Simulation summary

| compound | space group | system | theory | remark | result |
|---|---|---|---|---|---|
| TaNbMo2 | P4/mmm | - | PBEsol | - | Debye characteristic temperature from elastic data 358.5 K |
| Pt3Y7 | P63mc | neutral H_i, platinum-rich, 40 atoms/cell | PET-OMAD-S (machine-learned potential) | - | E_form -1.0 eV |
| GaRu2La5 | Fmmm | - | HSE06 | - | average DOS within approximately ±0.4 eV of the Fermi level 0.740 states/eV per atom |
| TiTaWAl | P4mm | (110) surface, 6.9 Å film | PBEsol | - | workfunction 4.8 eV |
| SnAlMg4 | P4/mmm | (101) face, d_slab = 11.6 Å | MS-B86bl | - | workfunction 3.5 eV |
| Ga2In2Mg7 | C2/m | Cd_In, 1-in-6 replacement | r²SCAN | - | a-axis lattice constant 6.952 angstrom; length of lattice vector b 8.515 angstrom; cell length c 8.437 angstrom; doped-site bond distance d_avg, averaged over the 13 nearest neighbours 3.214 angstrom; relative change in volume per atom -0.599 % |
| PtPdGe | P63mc | neutral V_Pd, 36-atom simulation cell, with respect to the elemental phases | r²SCAN | - | E_form 1.0 eV |
| Al4ZnNi | I41/amd | (110) face, d_slab = 6.1 Å | HSE06 | - | calculated VBM–CBM gap 0.0 eV |
| In4Ba9 | I4/m | (101) face, d_slab = 16.2 Å | HSE06 | doubtful: it includes the strain energy of another functional's geometry | surface formation energy 0.3 J/m2 |
| GaPt6Y | P4/mmm | neutral Ga_Y, 32 atoms/cell | r2SCAN+SOC | - | average DOS within approximately ±0.4 eV of the Fermi level 0.581 states/eV per atom |
| Nb2W2Mo3 | C2/m | (001) surface, 7.0 Å film | PBEsol | - | workfunction 3.9 eV |
| ScRu2Ga2 | P4/mbm | Sn substituting for Ga, 1 in 12 | r2SCAN+D3(BJ)-ATM | - | substitution energy E_sub 1.0 eV |